{"formula": "amorphous oxide of Ga and Zn in the atomic ratio 1:5", "case": "O atom (neighbours Zn at 1.95 Å (which has 4 O), Zn at 1.95 Å (4 O), Ga at 2.08 Å (4 O), Zn at 2.11 Å (5 O); 3.87 Å from the defect) at an O vacancy holding one H (charge -1; as H on metal; the missing O was bonded to 1 Ga and 3 Zn; nearest metals Zn at 1.4 Å, Zn at 1.9 Å, Zn at 2.0 Å, Ga at 2.3 Å and Zn at 3.3 Å)", "xc": "HSE06 on r2SCAN geometries", "remark": "such values missed their lab check; a learned potential made the glass; it may ionize in a larger cell; metals trap two of the electrons, and in HSE06 such forms are almost never as stable as charge +1", "nuclear quadrupole coupling constant C_Q of ¹⁷O [MHz]": 3.87, "asymmetry parameter of the nuclear quadrupole interaction": 0.38}
{"formula": "amorphous InGaZnO4 cooled from the melt at 270 K/ps", "case": "O atom (bonded to 1 In and 2 Ga; 2.78 Å from the defect) at an O vacancy (charge +2; the missing O was bonded to 1 Ga and 2 Zn; nearest metals Zn at 2.2 Å, Zn at 2.4 Å, Ga at 2.5 Å, Ga at 2.7 Å and Ga at 2.7 Å)", "xc": "HSE06 on r2SCAN geometries", "remark": "such values missed their lab check; a learned potential made the glass; includes a lasting rearrangement of the glass", "nuclear quadrupole coupling constant C_Q of ¹⁷O [MHz]": -2.71}
{"formula": "amorphous In-Zn oxide (In:Zn = 5:1)", "case": "O atom (neighbours In at 2.14 Å (which has 6 O), In at 2.20 Å (5 O), In at 2.21 Å (6 O), In at 2.23 Å (6 O); 3.87 Å from the defect) at interstitial H (charge -1; as H on metal; nearest metals In at 1.9 Å, In at 2.0 Å, In at 2.7 Å, In at 2.9 Å and In at 3.4 Å)", "xc": "r2SCAN", "remark": "such values missed their lab check; a learned potential made the glass; usually not the lowest form at this charge; includes a lasting rearrangement of the glass", "nuclear quadrupole coupling constant C_Q of ¹⁷O [MHz]": -1.74, "asymmetry parameter of the nuclear quadrupole interaction": 0.74}
{"formula": "amorphous mixed oxide of indium, gallium and zinc in the atomic proportions 3:1:1", "case": "O atom (bonded to 1 In and 2 Ga at 1.86 to 2.28 Å), undefected host, quenched structure no. 1", "xc": "LAK on r2SCAN geometries", "remark": "such values missed their lab check; a learned potential made the glass", "nuclear quadrupole coupling constant C_Q of ¹⁷O [MHz]": 4.97}
{"formula": "amorphous oxide of In and Zn in the atomic ratio 1:2", "case": "O atom (bonded to 2 In and 2 Zn; 2.90 Å from the defect) at an O vacancy (charge 0; the missing O was bonded to 2 In and 2 Zn; nearest metals In at 2.0 Å, Zn at 2.0 Å, Zn at 2.1 Å, In at 2.4 Å and Zn at 3.4 Å)", "xc": "r2SCAN", "remark": "such values missed their lab check; a learned potential made the glass; it may ionize in a larger cell", "nuclear quadrupole coupling constant C_Q of ¹⁷O [MHz]": 3.64, "asymmetry parameter of the nuclear quadrupole interaction": 0.74}
{"formula": "amorphous oxide of In and Zn in the atomic ratio 1:1", "case": "O atom (bonded to 1 In and 3 Zn; 2.78 Å from the defect) at an O vacancy holding one H (charge -1; as H on metal; the missing O was bonded to 3 In and 1 Zn; nearest metals In at 1.7 Å, In at 2.3 Å, In at 2.5 Å, In at 2.5 Å and Zn at 3.5 Å)", "xc": "LAK on r2SCAN geometries", "remark": "such values missed their lab check; a learned potential made the glass; it may ionize in a larger cell; metals trap two of the electrons, and in HSE06 such forms are almost never as stable as charge +1", "nuclear quadrupole coupling constant C_Q of ¹⁷O [MHz]": -1.63}
{"formula": "amorphous mixed oxide of indium, gallium and zinc in the atomic proportions 5:1:6", "case": "O atom (bonded to 2 In and 2 Zn at 2.01 to 2.22 Å), undefected host, quenched structure no. 1", "xc": "r2SCAN with semicore states", "remark": "such values missed their lab check; a learned potential made the glass", "nuclear quadrupole coupling constant C_Q of ¹⁷O [MHz]": 1.93}
{"formula": "amorphous In2O3", "case": "O atom (bonded to 4 In; 3.66 Å from the defect) at interstitial H (charge -1; as a hydroxyl; nearest metals In at 2.9 Å, In at 2.9 Å, In at 2.9 Å, In at 3.0 Å and In at 3.0 Å)", "xc": "HSE06 on r2SCAN geometries", "remark": "such values missed their lab check; a learned potential made the glass; it may ionize in a larger cell; metals trap two of the electrons, and in HSE06 such forms are almost never as stable as charge +1; includes a lasting rearrangement of the glass", "nuclear quadrupole coupling constant C_Q of ¹⁷O [MHz]": -3.60}
{"formula": "amorphous In-Ga-Zn oxide (In:Ga:Zn = 2:2:1)", "case": "O atom (bonded to 1 Ga and 2 Zn at 1.85 to 2.01 Å), defect-free, quenched sample 2", "xc": "LAK on r2SCAN geometries", "remark": "such values missed their lab check; a learned potential made the glass; the sign means little, as η is near 1", "nuclear quadrupole coupling constant C_Q of ¹⁷O [MHz]": -4.31}
{"formula": "amorphous In-Ga-Zn oxide (In:Ga:Zn = 1:1:2)", "case": "O atom (bonded to 2 In and 2 Zn; 3.90 Å from the defect) at an O vacancy holding one H (charge +1; as H on metal; the missing O was bonded to 3 In and 1 Zn; nearest metals Zn at 1.9 Å, In at 2.2 Å, In at 2.3 Å, In at 2.7 Å and Zn at 3.6 Å)", "xc": "r2SCAN", "remark": "such values missed their lab check; a learned potential made the glass; includes a lasting rearrangement of the glass; the sign means little, as η is near 1", "nuclear quadrupole coupling constant C_Q of ¹⁷O [MHz]": 1.57, "asymmetry parameter of the nuclear quadrupole interaction": 0.91}
{"formula": "amorphous mixed oxide of indium, gallium and zinc in the atomic proportions 1:3:6", "case": "O atom (bonded to 2 In and 1 Zn at 1.90 to 2.08 Å), undefected host, quenched structure no. 1", "xc": "HSE06 on r2SCAN geometries", "remark": "such values missed their lab check; a learned potential made the glass; the sign means little, as η is near 1", "nuclear quadrupole coupling constant C_Q of ¹⁷O [MHz]": 4.86}
{"formula": "amorphous mixed oxide of indium, gallium and zinc in the atomic proportions 10:1:1", "case": "O atom (bonded to 4 In; 2.74 Å from the defect) (the lower in coupling of 2 such) at an O vacancy holding one H (charge +1; as H on metal; the missing O was bonded to 4 In; nearest metals In at 2.2 Å, In at 2.2 Å, In at 2.3 Å, In at 2.3 Å and In at 3.4 Å)", "xc": "HSE06 on r2SCAN geometries", "remark": "such values missed their lab check; a learned potential made the glass", "nuclear quadrupole coupling constant C_Q of ¹⁷O [MHz]": -1.57}
{"formula": "amorphous mixed oxide of indium, gallium and zinc in the atomic proportions 2:1:1", "case": "O atom (bonded to 1 In, 1 Ga and 1 Zn; 3.37 Å from the defect) at interstitial H (charge -1; as a hydroxyl; nearest metals In at 2.6 Å, In at 2.7 Å, Zn at 2.8 Å, Ga at 2.8 Å and Zn at 3.2 Å)", "xc": "LAK on r2SCAN geometries", "remark": "such values missed their lab check; a learned potential made the glass; it may ionize in a larger cell; metals trap two of the electrons, and in HSE06 such forms are almost never as stable as charge +1", "nuclear quadrupole coupling constant C_Q of ¹⁷O [MHz]": 4.55}
{"formula": "amorphous mixed oxide of indium, gallium and zinc in the atomic proportions 4:2:3", "case": "O atom (bonded to 1 In, 1 Ga and 1 Zn at 1.83 to 2.05 Å), undefected host, quenched structure no. 2", "xc": "HSE06 on r2SCAN geometries", "remark": "such values missed their lab check; a learned potential made the glass", "nuclear quadrupole coupling constant C_Q of ¹⁷O [MHz]": 4.30}
{"formula": "amorphous In-Ga-Zn oxide (In:Ga:Zn = 3:1:2)", "case": "O atom (bonded to 3 In and 1 Zn; 3.61 Å from the defect) at an O vacancy holding one H (charge +1; as H on metal; the missing O was bonded to 2 In and 2 Zn; nearest metals Zn at 1.9 Å, In at 2.1 Å, In at 2.9 Å, Zn at 3.1 Å and Ga at 3.1 Å)", "xc": "r2SCAN", "remark": "such values missed their lab check; a learned potential made the glass", "nuclear quadrupole coupling constant C_Q of ¹⁷O [MHz]": -1.97, "asymmetry parameter of the nuclear quadrupole interaction": 0.47}
{"formula": "amorphous oxide of In and Ga in the atomic ratio 3:1", "case": "O atom (bonded to 4 In; 3.40 Å from the defect) at an O vacancy holding one H (charge -1; as H on metal; the missing O was bonded to 3 In and 1 Ga; nearest metals Ga at 1.6 Å, In at 2.3 Å, In at 2.6 Å, In at 3.0 Å and In at 3.6 Å)", "xc": "LAK on r2SCAN geometries", "remark": "such values missed their lab check; a learned potential made the glass; it may ionize in a larger cell; metals trap two of the electrons, and in HSE06 such forms are almost never as stable as charge +1", "nuclear quadrupole coupling constant C_Q of ¹⁷O [MHz]": -2.80}
{"formula": "amorphous mixed oxide of indium, gallium and zinc in the atomic proportions 1:3:2", "case": "O atom (bonded to 3 Ga and 1 Zn at 1.92 to 2.16 Å), undefected host, quenched structure no. 5", "xc": "r2SCAN with semicore states", "remark": "such values missed their lab check; a learned potential made the glass", "nuclear quadrupole coupling constant C_Q of ¹⁷O [MHz]": 2.91}
{"formula": "amorphous oxide of In and Zn in the atomic ratio 1:3", "case": "O atom (bonded to 2 In and 2 Zn at 1.96 to 2.31 Å), undefected host, quenched structure no. 1", "xc": "r2SCAN", "remark": "such values missed their lab check; a learned potential made the glass", "nuclear quadrupole coupling constant C_Q of ¹⁷O [MHz]": -1.49, "asymmetry parameter of the nuclear quadrupole interaction": 0.41}
{"formula": "amorphous mixed oxide of indium, gallium and zinc in the atomic proportions 2:1:3", "case": "O atom (bonded to 1 Ga and 3 Zn; 2.93 Å from the defect) at interstitial H (charge -1; as a hydroxyl; nearest metals Zn at 2.5 Å, Zn at 2.6 Å, In at 2.7 Å, In at 2.9 Å and Zn at 2.9 Å)", "xc": "HSE06 on r2SCAN geometries", "remark": "such values missed their lab check; a learned potential made the glass; it may ionize in a larger cell; metals trap two of the electrons, and in HSE06 such forms are almost never as stable as charge +1; the sign means little, as η is near 1", "nuclear quadrupole coupling constant C_Q of ¹⁷O [MHz]": 4.72}
{"formula": "amorphous oxide of In and Ga in the atomic ratio 1:2", "case": "O atom (bonded to 3 Ga; 2.84 Å from the defect) at an O vacancy (charge 0; the missing O was bonded to 2 In and 2 Ga; nearest metals Ga at 1.5 Å, In at 1.9 Å, In at 2.3 Å, Ga at 2.5 Å and Ga at 3.4 Å)", "xc": "HSE06 on r2SCAN geometries", "remark": "such values missed their lab check; a learned potential made the glass", "nuclear quadrupole coupling constant C_Q of ¹⁷O [MHz]": 6.30}
{"formula": "amorphous mixed oxide of indium, gallium and zinc in the atomic proportions 1:2:1", "case": "O atom (bonded to 3 Ga; 2.31 Å from the defect) at interstitial H (charge +1; as a hydroxyl; nearest metals In at 2.7 Å, Ga at 2.9 Å, In at 2.9 Å, Ga at 3.2 Å and Ga at 3.3 Å)", "xc": "HSE06 on r2SCAN geometries", "remark": "such values missed their lab check; a learned potential made the glass; includes a lasting rearrangement of the glass", "nuclear quadrupole coupling constant C_Q of ¹⁷O [MHz]": 5.54}
{"formula": "amorphous oxide of Ga and Zn in the atomic ratio 1:1", "case": "O atom (bonded to 3 Ga; 2.50 Å from the defect) at interstitial H (charge -1; as H on metal; nearest metals Zn at 1.6 Å, Zn at 1.9 Å, Ga at 2.2 Å, Ga at 3.0 Å and Ga at 3.1 Å)", "xc": "HSE06 on r2SCAN geometries", "remark": "such values missed their lab check; a learned potential made the glass; usually not the lowest form at this charge", "nuclear quadrupole coupling constant C_Q of ¹⁷O [MHz]": 6.71}
{"formula": "amorphous In-Ga-Zn oxide (In:Ga:Zn = 4:1:1)", "case": "O atom (bonded to 3 In and 1 Zn at 2.11 to 2.19 Å), defect-free, quenched sample 3", "xc": "r2SCAN", "remark": "such values missed their lab check; a learned potential made the glass", "nuclear quadrupole coupling constant C_Q of ¹⁷O [MHz]": 1.05, "asymmetry parameter of the nuclear quadrupole interaction": 0.72}
{"formula": "amorphous oxide of In and Ga in the atomic ratio 1:5", "case": "O atom (bonded to 3 Ga; 2.65 Å from the defect) at an O vacancy holding two H (charge +2; as one H on metal and a hydroxyl; the missing O was bonded to 1 In and 3 Ga; nearest metals Ga at 1.9 Å, Ga at 2.2 Å, Ga at 2.3 Å, In at 2.5 Å and Ga at 3.6 Å)", "xc": "LAK on r2SCAN geometries", "remark": "such values missed their lab check; a learned potential made the glass", "nuclear quadrupole coupling constant C_Q of ¹⁷O [MHz]": 5.25}